Calculated properties

r2SCAN on HSE06 geometries gives S on O's site next to Sn on Si's site in α-quartz SiO2 (P3221) (charge +1, spin 1/2, about C1 symmetry, nucleus: O with 1 Si at 1.62 Å and 1 Sn at 1.91 Å, 3.04 Å from the atom with the most spin) (remark: in a test radical the isotropic part was over 25% off the all-electron value) a Fermi contact hyperfine coupling a$_{iso}$ of ¹⁷O of -9.38 MHz and a uniaxial hyperfine constant b of the oxygen-17 nucleus (A∥ = a + 2b) of -6.82 MHz.
r2SCAN gives an O atom (bonded to 1 Ga and 2 Zn; to 1 Ga and 3 Zn without the defect; 3.13 Å from the defect) at an O vacancy holding two H (charge 0; as two H on metals; the missing O was bonded to 2 Ga and 2 Zn; nearest metals Ga at 2.2 Å, Ga at 2.4 Å, Zn at 2.5 Å, Zn at 2.6 Å and Ga at 3.6 Å) in amorphous Ga-Zn-O with Ga:Zn = 2:1 (remark: such values missed their lab check; a learned potential made the glass) a C_Q(¹⁷O) of 4.22 MHz and an asymmetry parameter η of the electric field gradient tensor of 0.64.
r2SCAN gives InP (F-43m) with 6.25% of the In atoms replaced by Y (1.2×10²¹ cm⁻³) (ordered doping with neutral centers, lattice parameters constrained to undoped r2SCAN+rVV10 values, excluding spin-orbit coupling) (remark: not checked against measurements) a conduction band velocity normalized to the undoped band's at the level one electron per dopant would reach (corrected for the dopant array's band folding) of 0.96, a spectral weight retained by the unfolded CB at the energy that one electron per dopant would fill it to of 79 %, a relative Y weight in conduction-band states at the one-electron-per-dopant filling level of 4.5 % and a projection of the pristine host conduction band onto the atom the dopant replaces, at the Fermi energy assuming one electron per dopant of 3.7 %.
r2SCAN+rVV10//rev-vdW-DF2 gives HCOOH adsorbed on Mo(321) precovered with 7.2 Cl per nm² (1.11 nm² cell) (remark: the same calculation in rev-vdW-DF2 missed its lab check on clean surfaces; the layer rearranges into a higher form than its reference, and a lower one may exist) a chemisorption or physisorption energy (negative if bound) of -1.39 eV and an adsorption energy difference from the bare surface (positive if weaker) of 0.66 eV.
HISS gives Zn substituting for Si near the a-SiO$_2$/a-InGaZnO$_4$ interface (at a depth of 2.3 Å in amorphous SiO$_2$ from interface 1, 4-fold coordinated by O) (remark: one site in one model; includes a wider rearrangement of the stack; involves a charge at which the stack's own anions bond to each other; not converged with the cell's size; the same calculation in HSE06 missed its lab check) a (+2/+1) charge transition level above the a-InGaZnO$_4$ VBM of 1.29 eV, a (+1/0) charge transition level above the a-InGaZnO$_4$ VBM of 1.81 eV and a (0/-1) charge transition level above the a-InGaZnO$_4$ VBM of 2.74 eV.
r2SCAN with semicore states predicts that an O atom (bonded to 3 Ga at 1.83 to 1.90 Å) in amorphous Ga-Zn oxide (Ga:Zn = 5:1) (defect-free, quenched sample 4) (remark: such values missed their lab check; a learned potential made the glass) has a C_Q(¹⁷O) of 5.60 MHz.
rev-vdW-DF2 gives substitutional Hf at the Si site 5.0 Å below the Ni/Si-terminated NiSi(010) surface (axis convention b < a < c) a perpendicular height of hafnium measured from the outermost atoms of the clean surface of -4.83 angstrom, a Hf displacement from the ideal lattice site of 0.31 angstrom, a shortest Hf–Ni distance of 2.43 angstrom, a shortest Hf–Si distance of 2.81 angstrom, a Hf Bader charge of 1.47 e and a maximum host-atom displacement Δr$_{max}$ of 0.45 angstrom.
rev-vdW-DF2//r2SCAN+rVV10 gives the reaction O-InMe2* + H2O → O-InMe(OH)* + CH4 (co-reactant's ligand exchange; following O-H* + InMe3 → O-InMe2* + CH4; the grafted In is bonded to one O and one OH of the surface) on hydroxylated m-HfO$_2$($\bar{1}$11) with 2.3 terminal and 2.3 bridging OH per nm² (simulation box cross-sectional area: 1.31 nm2) (remark: r2SCAN+rVV10 missed its lab check on barriers; a higher saddle may lie on the way; a lower path may exist; the barrier may be largely the molecule's release from another site) an activation energy from the adsorbed state of 1.18 eV, a transition-state energy relative to the separated reactants of -0.08 eV and a transition-state energy relative to the adsorbed products of 1.68 eV.
RPBE gives an isolated Cu adatom at the B-type step (triangular microfacet) on Mg(0001) (remark: the same calculation in r2SCAN+rVV10 missed its lab check on barriers; the adatom is metastable, as it's lower once it enters or rearranges the surface) an upper-terrace diffusion barrier (hopping) of 0.035 eV, an E$_a$ for hopping along the step foot of 0.224 eV, a downhill hopping barrier across the step, from the upper edge of 0.248 eV, an ES barrier for descent by hopping, E$_{saddle}$(step) − E$_{saddle}$(terrace) of 0.107 eV, an energy barrier for an adatom at the upper step edge to descend by exchange with a step-edge atom of 0.020 eV and a Schwoebel barrier for exchange at the step edge (descent saddle less terrace saddle) of -0.120 eV.
HSE06 on r2SCAN geometries gives an O atom (neighbours Ga at 1.83 Å (which has 4 O), Ga at 1.85 Å (4 O), Zn at 2.01 Å (3 O); 3.2 Å from the defect) at an O vacancy holding one H (charge +1; as H on metal; the missing O was bonded to 2 Ga and 1 Zn; nearest metals Ga at 1.6 Å, Ga at 2.0 Å, Zn at 2.5 Å, Zn at 3.1 Å and Zn at 3.3 Å) in amorphous Ga-Zn-O with Ga:Zn = 1:1 (remark: such values missed their lab check; a learned potential made the glass) a C_Q(¹⁷O) of 6.09 MHz and an asymmetry parameter η of the electric field gradient tensor of 0.56.
optB88-vdW on rev-vdW-DF2 geometries gives an ordered monolayer of the carboxylic acid C12H24O2 (R-COOH → RCOO* + ½ H2, R = undecyl) on adsorbate-free NiAl(110) (coverage 3.46 molecules nm⁻², 2 per surface cell) (remark: not checked against measurements; noisy by about 0.05 eV) a bare-surface work function Φ$_0$ of 4.88 eV.
HSE06 gives interstitial H near the interface of SiO2 on relaxed Si0.5Ge0.5(001) (1.0 Å into amorphous SiO$_2$ from interface 2, bonded to 1 Ge + 1 Si at charge +1 and to 1 Si at charge -1) (remark: one site in one model) an integrated spin density in charge state 0 of 1 μ_B, a H–Si bond length, the shortest bond of the H atom, in charge state 0 of 1.458 angstrom, an IAO partial charge on H (charge state 0) of -0.16 e and a peak single-atom spin from Hirshfeld population analysis, on Ge, in the 0 charge state of 0.38 μ_B.
binary-encounter-Bethe (BEB) theory on G0W0 levels//ωB97X-D3(BJ) predicts that gaseous Ru(PhEt)(dmbd) (name: (2,3-dimethylbutadiene)(ethylbenzene)ruthenium) (remark: not checked against measurements) has a total electron ionization cross section at 8 eV of 0.654 Å², a total electron ionization cross section at 10 eV of 2.56 Å², a total electron ionization cross section at 12 eV of 4.97 Å², a total electron ionization cross section at 15 eV of 10.1 Å², a total electron ionization cross section at 20 eV of 19.9 Å² and a total electron ionization cross section at 30 eV of 33.6 Å².
PBEsol with a finer k-mesh on r2SCAN+rVV10 geometries gives the Pd(001)/wz-Al$_{0.67}$Sc$_{0.33}$N(0001)/Pd(001) heterostructure under short-circuit conditions (8 cation layers thick, ordered alloy with minority cations in zigzag chains, fcc Pd strained to match the film, abrupt interfaces, single domain) (remark: the same calculation in HSE06 missed its lab check; the electrode is strained by up to 6.7%; an electrode reconstructed) a φ$_{Bn}$ at the interface where P points from the electrode into the film of 1.69 eV, an electron Schottky barrier height with polarization pointing toward the interface of 1.20 eV, a depth of the valence-band maximum below the electrode Fermi level (P away from the interface) of 0.95 eV and a Φ$_p$ (P pointing toward the interface) of 1.45 eV.
harmonic transition-state theory on r2SCAN+rVV10//rev-vdW-DF2 predicts that the reaction Si2Cl6* → 2 SiCl3* on Si-terminated CoSi2(111) precovered with 1.3 iPr-amd per nm² (1.49 nm² cell, iPr-amd: N,N'-diisopropylacetamidinate) (remark: the same calculation in rev-vdW-DF2 missed its lab check on clean surfaces' barriers; only an estimate, as no saddle converged; may be too fast, as any rise to the separated fragments isn't counted) has a log10(k$_f$/s⁻¹) at 200 °C of -10.1, a log10(k$_f$/s⁻¹) at 300 °C of -6.1, a log10(k$_f$/s⁻¹) at 400 °C of -3.2 and a decadic logarithm of the reactive sticking coefficient at 300 °C in the absence of blocking by the layer of -18.6.
PBEsol on rescaled r2SCAN geometries predicts that B bound to the Al vacancy in Al$_3$Ni$_2$ (P$\bar{3}$m1, trigonal) (most stable inequivalent Al site, B with 6 Ni + 6 Al neighbours, including the vacancy formation energy, α-rhombohedral B as reference, Al removed to elemental Al) (remark: not checked against measurements) has a solution energy E$_{sol}$ excluding zero-point energy of 1.96 eV.